Simulation summary

Task: estimate the r2SCAN ΔSCF on r2SCAN+rVV10 geometries result for a surface Hf atom (bonded to 6 O, and to F of the adsorbate; 1.1 Å below the adsorbate-free surface's top heavy atom; Hf-O 1.97 to 2.62 Å, Hf-adsorbate F 2.16 Å) beside reacted hexafluorobutadiene (split into C4F4 (on Hf and O) and 2 × F (on Hf)) on HfO2(001) (monoclinic, clean surface) (adsorbate coverage of 0.95 per nm²) (remark: its lab check passed, but had no case like this; the surface is metastable, as it has a lower form; other products may be lower; less sure for a transition metal in a compound).
Answer: core-level Hf 4f7/2 binding-energy shift (relative to the substrate's own line) -0.29 eV, initial-state part of the Hf 4f7/2 shift (relative to the substrate's own line) -0.48 eV and final-state (screening) part of the Hf 4f7/2 shift (relative to the substrate's own line) 0.19 eV